First-principles data

compound; symmetry; theory; energy of mixing from NbCoGe and TaCoGe in the F-43m structure [meV/atom]
Co₄NbTa₃Ge₄; P-43m; OFR2; -0.315